Calculated properties

HSE predicts that O6 Pt1 Sr3 (space group R-3) has a calculated lowest direct bandgap of 0.71 eV. r²SCAN gives Pd2ZrSn (space group P63/mmc) an absorptive part of the interband relative permittivity at 0.5 eV of 19, an absorptive part of the interband relative permittivity at 0.75 eV of 25, an absorptive part of the interband relative permittivity at 1 eV of 32, an absorptive part of the interband relative permittivity at 1.25 eV of 18, an absorptive part of the interband relative permittivity at 1.5 eV of 9.9 and an absorptive part of the interband relative permittivity at 2 eV of 13. r²SCAN predicts that Ni1 S4 Sc6 (space group Cmcm) has a net magnetic moment μ of 0.00 μB/atom. r2SCAN+rVV10 shifted to the HSE06 gap gives Se (space group Cc) a calculated optical absorption onset relative to Eg of 0.24 eV, a direct absorption edge (α = 10 μm⁻¹) of 2.48 eV, a direct contribution to the absorption coefficient at 589 nm of 0.00 per μm and an ideal solar cell efficiency for a 0.5 μm thick absorber with direct absorption only of 12.8 %. r2SCAN+rVV10 gives Pt1 Se4 Sn1 (space group C2/m) a linear pressure coefficient of Eg of -122 meV/GPa, a calculated dE_g/d ln V of 4.20 eV, a calculated volume deformation potential of the minimum direct band gap of 2.13 eV and a B of 34.4 GPa. r²SCAN gives D022 VAl3 a 3d-projected electron count per V site in the occupied bands of 4.2, a mean energy of the filled vanadium 3d states measured from the Fermi level of -1.50 eV, a 3p-projected electron count per Al site in the occupied bands of 2.2 and a mean energy of the filled aluminum 3p states measured from the Fermi level of -4.06 eV. r²SCAN gives Ba2 In4 Sn1 Zn3 (space group P-4m2) an absorptive part of the interband relative permittivity at 0.5 eV of 75, an absorptive part of the interband relative permittivity at 0.75 eV of 32, an absorptive part of the interband relative permittivity at 1 eV of 20, an absorptive part of the interband relative permittivity at 1.25 eV of 19, an absorptive part of the interband relative permittivity at 1.5 eV of 25 and an absorptive part of the interband relative permittivity at 2 eV of 23. r2SCAN+rVV10 gives Ga1 I1 Sb1 (space group C2/m) a CBM effective mass of 0.33 m0. r²SCAN gives Mo1 O6 W1 (space group P2_1/c) a hole mass along the b-axis of 3.1 m0, a hole effective mass along [100] of 3.5 m0 and a hole effective mass perpendicular to the ab plane of 6.7 m0. r²SCAN gives SrMgZn2F8 (space group Cmmm) a hole effective mass along [100] of 2.5 m0, an effective hole mass along the crystallographic c axis of 10 m0 and a hole mass along the b-axis of 35 m0. r2SCAN+rVV10 predicts that hexagonal LaBr3 (space group P63/m) has a K/G of 2.00, a speed of sound (longitudinal) of 3.31 km/s, a transverse acoustic velocity of 1.81 km/s, an average sound velocity of 2.02 km/s, a θ_Debye of 192 K and a minimal lattice thermal conductivity (k_min) of 0.39 W/(m K). r²SCAN predicts that C2 Sc1 Zr2 (space group Immm) has a compression modulus of 142 GPa.